Computed values

Q: What does r2SCAN+rVV10 give for a free-standing (-201) film of 6 cation layers cut from θ (C2/m) Al2O3 (indexed on a 11.8 × 2.9 × 5.6 Å cell, 2×1 cell, with 4 H2O taken up on each face per 41 Å² cell) (remark: not checked against measurements; some molecules are loosely bound and turn easily; sensitive to the arrangement of H; the k-mesh can miss a band edge)?
A: The ionisation energy (mean of both faces) is 6.99 eV, the electron affinity (mean of both faces) is 1.50 eV and the calculated band gap (counting any surface states) is 5.5 eV.

Task: estimate the r2SCAN+rVV10 result for a vacuum-separated Hf0.5Zr0.5O2 (101) slab containing 8 cation planes and constructed from the nonpolar orthorhombic structure (space group Pbcn) (indexed on a 4.9 × 5.7 × 5.2 Å cell, Hf and Zr in alternate planes, bare) (remark: not checked against measurements; it may have no barrier to the lower form; only metastable; the k-mesh can miss a band edge).
Answer: ionisation energy (face with the lower vacuum level) 6.84 eV, electron affinity (face with the higher vacuum level) 2.53 eV, electron affinity (face with the lower vacuum level) 2.46 eV and calculated band gap (counting any surface states) 4.4 eV

Task: estimate the r2SCAN+rVV10 result for a free-standing (101) film of 6 cation layers cut from anatase (I41/amd) TiO2 (2×1 cell, bare, doped with 1 La for Ti and 1 interstitial H per 39 Å² cell, dopants in the outermost cation layer) (remark: not checked against measurements; the k-mesh can miss a band edge).
Answer: ionisation energy (face near the dopants) 5.39 eV, ionisation energy (far face) 7.68 eV, electron affinity (face near the dopants) 2.78 eV, electron affinity (far face) 5.07 eV and calculated band gap (counting any surface states) 2.6 eV

Task: estimate the one-shot HSE06 on r2SCAN+rVV10 orbitals and geometries result for a free-standing (110)-cut membrane of rutile-structured TiO2 (P42/mnm) comprising 6 cationic layers (2×1 cell, bare, doped with 1 Al for Ti and 1 interstitial H per 38 Å² cell, dopants in the outermost cation layer) (remark: not checked against measurements; the k-mesh can miss a band edge).
Answer: ionisation energy (face near the dopants) 7.40 eV and ionisation energy (far face) 8.28 eV

Task: estimate the one-shot HSE06 on r2SCAN+rVV10 orbitals and geometries result for a slab model of the monoclinic Hf0.5Zr0.5O2 (111) surface (P21/c, free-standing, 6 cation layers) (Hf and Zr in alternate planes, bare, doped with 1 Si for Hf per 49 Å² cell, dopants in the outermost cation layer) (remark: not checked against measurements; includes a lasting rearrangement of the host; the k-mesh can miss a band edge).
Answer: ionisation energy (face near the dopants) 8.04 eV, ionisation energy (far face) 7.73 eV, electron affinity (face near the dopants) 2.77 eV, electron affinity (far face) 2.46 eV and calculated band gap (counting any surface states) 5.3 eV

Task: estimate the one-shot HSE06 on r2SCAN+rVV10 orbitals and geometries result for a slab model of the monoclinic ZrO2 (-111) surface (P21/c, free-standing, 6 cation layers) (bare, doped with 1 Mg for Zr and 1 O vacancy per 44 Å² cell, dopants in the middle layers) (remark: not checked against measurements; the k-mesh can miss a band edge).
Answer: ionisation energy (face with the higher vacuum level) 7.60 eV, ionisation energy (face with the lower vacuum level) 7.46 eV, electron affinity (face with the higher vacuum level) 2.80 eV, electron affinity (face with the lower vacuum level) 2.66 eV and calculated band gap (counting any surface states) 4.8 eV

Task: estimate the one-shot HSE06 on r2SCAN+rVV10 orbitals and geometries result for an unsupported (101) nanosheet comprising 8 cationic layers of orthorhombic Pca21-ZrO2 (polar axis c, with 1 HCl taken up on each face per 37 Å² cell, faces named by its polarization as cut) (remark: not checked against measurements; the film left that phase as it relaxed, and what it became depends on the search; sensitive to the arrangement of H; the k-mesh can miss a band edge).
Answer: ionisation energy (polarization's negative face) 8.62 eV and electron affinity (polarization's negative face) 3.17 eV

Q: What does one-shot HSE06 on r2SCAN+rVV10 orbitals and geometries give for a slab model of the tetragonal Hf0.5Zr0.5O2 (101) surface (P42/nmc, free-standing, 6 cation layers) (indexed on a 3.6 × 3.6 × 5.2 Å cell, Hf and Zr in alternate planes, 1×2 cell, bare, doped with 2 La for Hf and 1 O vacancy per 90 Å² cell, dopants in the middle layers) (remark: not checked against measurements; the doped film is only metastable; the k-mesh can miss a band edge)?
A: The ionisation energy (face with the higher vacuum level before doping) is 7.83 eV, the ionisation energy (face with the lower vacuum level before doping) is 7.79 eV, the electron affinity (face with the higher vacuum level before doping) is 2.48 eV, the electron affinity (face with the lower vacuum level before doping) is 2.44 eV and the calculated band gap (counting any surface states) is 5.3 eV.

Q: What does r2SCAN+rVV10 give for a freestanding GaN thin film with (0001) orientation and 7 cation layers derived from the wurtzite structure (P63mc) (2×2 cell, with 3 × (OH⁻ added on the positive face and H⁺ added on the negative face), doped with 1 Sc for Ga per 35 Å² cell, dopants in the outermost cation layer at the polarization's positive face) (remark: not checked against measurements; sensitive to the arrangement of H; the k-mesh can miss a band edge)?
A: The ionisation energy (polarization's positive face) is 5.19 eV, the ionisation energy (polarization's negative face) is 4.05 eV, the electron affinity (polarization's positive face) is 3.03 eV, the electron affinity (polarization's negative face) is 1.90 eV and the calculated band gap (counting any surface states) is 2.1 eV.

Task: estimate the r2SCAN+rVV10 result for a free-standing (10-10) film of 6 cation layers cut from wurtzite (P63mc) GaN (2×1 cell, bare, doped with 1 In for Ga per 33 Å² cell, dopants in the middle layers) (remark: not checked against measurements; the k-mesh can miss a band edge).
Answer: ionisation energy (face with the higher vacuum level) 5.92 eV, ionisation energy (face with the lower vacuum level) 5.82 eV, electron affinity (face with the higher vacuum level) 4.05 eV, electron affinity (face with the lower vacuum level) 3.95 eV and calculated band gap (counting any surface states) 1.9 eV

Task: estimate the r2SCAN+rVV10 result for a slab model of the monoclinic HfO2 (-111) surface (P21/c, free-standing, 6 cation layers) (with 2 H2O taken up on each face, doped with 2 Gd for Hf and 1 O vacancy per 44 Å² cell, dopants in the outermost cation layer) (remark: not checked against measurements; sensitive to the arrangement of H; the k-mesh can miss a band edge; 4f levels left out).
Answer: ionisation energy (face near the dopants) 5.07 eV, ionisation energy (far face) 6.55 eV, electron affinity (face near the dopants) 0.78 eV, electron affinity (far face) 2.26 eV and calculated band gap (counting any surface states) 4.3 eV

Task: estimate the one-shot HSE06 on r2SCAN+rVV10 orbitals and geometries result for an unsupported (111) nanosheet comprising 6 cationic layers of orthorhombic Pca21-ZrO2 (polar axis c, with 1 × (OH⁻ added on the positive face and H⁺ added on the negative face), doped with 2 Y for Zr and 1 O vacancy per 46 Å² cell, dopants in the outermost cation layer at the polarization's negative face) (remark: not checked against measurements; includes a lasting rearrangement of the host; sensitive to the arrangement of H; the k-mesh can miss a band edge).
Answer: ionisation energy (polarization's positive face) 7.29 eV, ionisation energy (polarization's negative face) 6.13 eV, electron affinity (polarization's positive face) 2.06 eV, electron affinity (polarization's negative face) 0.91 eV and calculated band gap (counting any surface states) 5.2 eV

Q: What does one-shot HSE06 on r2SCAN+rVV10 orbitals and geometries give for a free-standing (110)-cut membrane of rutile-structured TiO2 (P42/mnm) comprising 6 cationic layers (2×1 cell, bare, doped with 1 Ca for Ti and 1 O vacancy per 38 Å² cell, dopants in the outermost cation layer) (remark: not checked against measurements; the k-mesh can miss a band edge)?
A: The ionisation energy (face near the dopants) is 7.30 eV and the ionisation energy (far face) is 8.32 eV.

Task: estimate the one-shot HSE06 on r2SCAN+rVV10 orbitals and geometries result for a free-standing (001) film of 6 cation layers cut from antipolar orthorhombic (Pbca) Hf0.5Zr0.5O2 (indexed on a 10.0 × 5.2 × 5.1 Å cell, Hf and Zr in alternate planes, bare, doped with 1 Ge for Hf per 53 Å² cell, dopants in the second cation layer) (remark: not checked against measurements; the k-mesh can miss a band edge).
Answer: ionisation energy (face near the dopants) 8.45 eV, ionisation energy (far face) 7.46 eV, electron affinity (face near the dopants) 3.69 eV, electron affinity (far face) 2.71 eV and calculated band gap (counting any surface states) 4.8 eV

Task: estimate the one-shot HSE06 on r2SCAN+rVV10 orbitals and geometries result for a free-standing (101) film of 6 cation layers cut from tetragonal (P42/nmc) Hf0.5Zr0.5O2 (indexed on a 3.6 × 3.6 × 5.2 Å cell, Hf and Zr in alternate planes, bare, doped with 1 Y for Hf and 1 interstitial H per 45 Å² cell, dopants in the second cation layer) (remark: not checked against measurements; the doped film is only metastable; the k-mesh can miss a band edge).
Answer: ionisation energy (face near the dopants) 7.89 eV, ionisation energy (far face) 7.89 eV, electron affinity (face near the dopants) 2.27 eV, electron affinity (far face) 2.27 eV and calculated band gap (counting any surface states) 5.6 eV

Q: What does one-shot HSE06 on r2SCAN+rVV10 orbitals and geometries give for a slab model of the tetragonal HfO2 (112) surface (P42/nmc, free-standing, 8 cation layers) (indexed on a 3.6 × 3.6 × 5.2 Å cell, with 1 NH3 taken up on each face per 36 Å² cell) (remark: this method missed its lab check; it may have no barrier to the lower form; sensitive to the arrangement of H; only metastable; the k-mesh can miss a band edge)?
A: The ionisation energy (from the bulk band edge, face with the higher vacuum level) is 8.18 eV and the ionisation energy (from the bulk band edge, face with the lower vacuum level) is 8.10 eV.

Q: What does one-shot HSE06 on r2SCAN+rVV10 orbitals and geometries give for an unsupported 6-cation-layer ZrO2 (001) slab cleaved from the antipolar Pbca phase (indexed on a 10.1 × 5.3 × 5.1 Å cell, bare, doped with 1 Ti for Zr per 53 Å² cell, dopants in the middle layers) (remark: not checked against measurements; the k-mesh can miss a band edge)?
A: The ionisation energy (face with the higher vacuum level) is 7.74 eV, the ionisation energy (face with the lower vacuum level) is 7.72 eV, the electron affinity (face with the higher vacuum level) is 2.90 eV, the electron affinity (face with the lower vacuum level) is 2.87 eV and the calculated band gap (counting any surface states) is 4.8 eV.

Task: estimate the r2SCAN+rVV10 result for a 6-cation-layer (0001) free-standing slab of La2O3 in the hexagonal P-3m1 phase (indexed on a 3.9 × 3.9 × 6.1 Å cell, 2×2 cell, bare, doped with 2 N for O and 1 O vacancy per 53 Å² cell, dopants in the second cation layer) (remark: not checked against measurements; the k-mesh can miss a band edge).
Answer: ionisation energy (face near the dopants) 3.91 eV, ionisation energy (far face) 4.38 eV, electron affinity (face near the dopants) 1.95 eV, electron affinity (far face) 2.43 eV and calculated band gap (counting any surface states) 1.9 eV

Task: estimate the one-shot HSE06 on r2SCAN+rVV10 orbitals and geometries result for a free-standing (110)-cut membrane of rutile-structured GeO2 (P42/mnm) comprising 6 cationic layers (2×1 cell, bare, doped with 2 N for O and 1 O vacancy per 36 Å² cell, dopants in the outermost cation layer) (remark: not checked against measurements; the k-mesh can miss a band edge).
Answer: ionisation energy (face near the dopants) 7.67 eV, ionisation energy (far face) 7.99 eV, electron affinity (face near the dopants) 5.50 eV, electron affinity (far face) 5.82 eV and calculated band gap (counting any surface states) 2.2 eV